Crystal & System & Functional & Remark & Initial-state oxygen 1s core-electron binding energy minus its mean value in the film without defects [eV] & Initial-state chemical shift of the O 1s XPS binding energy from the same atom's defect-free value [eV] \\
\hline
a-InGaZnO (In:Ga:Zn = 1:3:6) & O atom (bonded to 2 In and 2 Zn; 3.51 Å from the defect) at interstitial H (charge -1; as a hydroxyl; nearest metals Zn at 2.5 Å, Zn at 2.6 Å, In at 2.7 Å, In at 2.8 Å and In at 3.1 Å) & r2SCAN meta-GGA & not checked against measurements; a learned potential made the glass; metals trap two of the electrons, and in HSE06 such forms are almost never as stable as charge +1; without the cell's charged background, about 0.2 eV higher per unit of positive charge; with the core hole its sign may differ & -0.27 & -0.01 \\
a-InGaZnO (In:Ga:Zn = 4:1:1) & O atom (bonded to 3 In and 1 Zn; 3.07 Å from the defect) at interstitial H (charge -1; as H on metal; nearest metals Zn at 1.7 Å, In at 1.9 Å, In at 3.1 Å, Zn at 3.2 Å and In at 3.2 Å) & r2SCAN meta-GGA & not checked against measurements; a learned potential made the glass; usually not the lowest form at this charge; without the cell's charged background, about 0.2 eV higher per unit of positive charge; with the core hole its sign may differ & 0.31 & 0.02 \\